Crystal  System  Method  Remark  ΔE_mix vs. isostructural 2D PtS2 and 2D PtSe2 [meV/atom]
Pt4Se5S3  2D form  GFN1-xTB (tight binding)  doubtful: the cell and its end members may not have kept one structure  -9.626